Computed values

WC (P$\bar{6}$m2, hexagonal), constrained to the NbC lattice
functional: DFT-PBE
mean nearest-neighbor separation: 2.277 Å
⟨d⟩ from the W site to its 6 NNs: 2.277 Å

LaGe$_{2}$SbTe$_{5}$ (P3m1, trigonal), constrained to the YGe$_{2}$SbTe$_{5}$ lattice
functional: rev-vdW-DF2
mean nearest-neighbor separation: 2.993 Å
⟨d⟩ from the La site to its 6 NNs: 3.175 Å

GeTe, two-dimensional structure, +1% in-plane biaxial strain
functional: DFT-PBEsol
mean nearest-neighbor separation: 2.694 Å
vertical distance between the top and bottom atoms: 3.008 Å
minimum distance from Te to its nearest neighbors: 2.694 Å
longest Te–X distance (X = first-shell neighbor): 3.156 Å

InCu$_{7}$O$_{4}$ (C2/m, monoclinic), (001) biaxial strain, ε$_{∥}$ = +2.25%, ε$_{⊥}$ = 0
functional: DFT-r2SCAN
mean nearest-neighbor separation: 1.914 Å
minimum distance from O to its nearest neighbors: 1.835 Å
longest O–X distance (X = first-shell neighbor): 1.885 Å